Simulation summary

We ran ωB97M-V//r2SCAN+rVV10 on RuCp2 adsorbed on bare amorphous Al2O3 (associative (non-dissociative) adsorption at 0.90 nm⁻²) (remark: not checked against measurements; one small patch, and a learned potential made the glass; a bond of the surface opens) and found that its adsorption energy (negative if bound) is -1.28 eV.
When the band of the antisymmetric C-H stretch of CH3 bonded to C (4 modes per cell) at the reacting site after the step O-H* + SiMe3(NEt2) → O-SiMe2(NEt2)* + CH4 on (101)-oriented alpha-cristobalite SiO2 with 4.9 Q3 Si-OH surface sites per nm² (slab model with a cell area of 1.6 nm²) is calculated with PBEsol (remark: not checked against measurements; the product may have lower forms; rough, from few k-points), the infrared intensity (per cell, summed over both in-plane directions) is 56 km/mol.
When a surface Hf atom (bonded to 5 O, and to F of the adsorbate; 0.9 Å below the adsorbate-free surface's top heavy atom; Hf-O 2.01 to 2.19 Å, Hf-adsorbate F 2.12 Å) beside reacted hexafluorobutadiene (split into C4F4 (on Hf and O) and 2 × F (on Hf)) on clean monoclinic HfO2(001) surface (surface coverage 0.95 nm⁻²) is calculated with PBEsol ΔSCF on r2SCAN+rVV10 geometries (remark: its lab check passed, but had no case like this; the surface is metastable, as it has a lower form; other products may be lower; less sure for a transition metal in a compound), the core-level Hf 4f7/2 binding-energy shift (relative to the substrate's own line) is -0.28 eV.
We ran r2SCAN on r2SCAN+rVV10 geometries on a surface Rh atom (bonded to 9 Rh, and to S of the adsorbate; 0.1 Å above the adsorbate-free surface's top heavy atom; one of 2 alike) beside reacted MeSH (split into CH3S (on Rh) and H (on Rh)) on bare Rh(111) (coverage 1.01 per nm²) (remark: other products may be lower) and found that its Bader charge of Rh (ground state) is 0.01 e and its Bader charge of Rh (with the core hole, counting its charge) is -0.10 e.
We ran r2SCAN+rVV10 on the etch step (*Si)2SiBr2 + Br(g) → (*Si)SiBr3 + *Si• (Br• breaking the Si-Si back bond; once the site has reacted with 1 HBr) on Si(100)-(2×1) passivated with one H per dimer atom (two per dimer) (in-plane supercell area: 1.18 nm2) (remark: the path was followed in a higher electronic state) and found that its length of the new Si-Br bond in the product is 2.23 Å.
When the band of the rock of CH3 bonded to N (mixed with the antisymmetric N-C stretch of CH3 bonded to N; the 4th highest in wavenumber of 4 such; one mode per cell) at the reacting site before the step O-H* + O-SiMe2(NMe2)* → (O)2SiMe2* + HNMe2 (earlier: SiMe2(NMe2)2 binds at O-H and loses NMe2 as HNMe2) on amorphous InGaZnO4 with 6.9 OH per nm² (1.2 nm² cell) is calculated with PBEsol (remark: such values missed their lab check in r2SCAN+rVV10; one small patch, and a learned potential made the glass), the harmonic wavenumber is 1028 cm-1.
When a Mg atom occupying a Ti lattice site paired with a N atom occupying an O lattice site in anatase O2Ti (charge state 0, C1 symmetry) is calculated with RPBE at r2SCAN's lattice, the bond length N-O (at the defect) is 1.380 Å.